First-principles data

At the r2SCAN level, Cd3Pt6CoNi2 (space group C2/m, monoclinic) shows a longitudinal speed of sound in a polycrystal of 4.241 km/s, a transverse speed of sound in a polycrystal of 2.096 km/s and an elastic Debye temperature of 282.7 K.
At the PET-OMat-S (machine-learned potential) level, NiAs-type PtSn (space group P63/mmc) (+0.75% biaxial strain in the (0001) plane) shows a lowest optical phonon at the zone centre (negative if imaginary) of 72.58 cm⁻¹.
At the r2SCAN level, HfNi6Sn (space group P-6m2) shows a resistivity at 300 K of 27.4 μΩ cm.
According to PBEsol, BaGa2 (space group Fd-3m, cubic) has a lowest optical phonon at the zone centre (negative if imaginary) of 65.08 cm⁻¹, an electron-phonon coupling constant λ of 1.054 and an electrons' mean free path at 300 K of 3.518 nm.
According to vdW-DF2, ordered PbSnSeTe0.5S0.5 (space group Cm, monoclinic) has a calculated band gap of 0.75 eV.
According to PET-OMat-S (machine-learned potential), CaLaAuCu (space group P3m1, trigonal) has an energy of formation of -0.37 eV per atom.
According to PBEsol, Heusler MnCo2Sn ((001) in-plane biaxial strain of +3%) has a lowest optical phonon at the zone centre (negative if imaginary) of 186.1 cm⁻¹.
At the HSE06 level, Co2AlGe2 (space group P-3m1, trigonal) shows a density of states within about 0.2 eV of the Fermi level of 0.264 states/eV per atom, a shear modulus (Hill average) of 76.62 GPa, a Young's modulus (Hill average) of 197.7 GPa, an elastic constant C11 of 235.7 GPa, an elastic constant C12 of 74.62 GPa and an elastic constant C13 of 113.8 GPa.
At the PET-MAD-S 1.6 (machine-learned potential) level, CaHfF6 (space group Fm-3m, cubic) shows an energy of formation of -4.15 eV per atom.
At the LDA level, Si (space group Ia-3, cubic) (shear strain of +5.4% between the [001] and [110] directions) shows an energy relative to the unstrained cell of 10.48 meV/atom and a shear stress of 3.278 GPa.
At the PBEsol level, ordered Ta0.75Nb0.25CoSi (space group P-43m, cubic) shows a volume of 14.4 Å³ per atom.
At the PET-MAD-S 1.6 (machine-learned potential) level, AgHg2InTe4 (space group I-42m, tetragonal) shows an energy of formation of -0.29 eV per atom.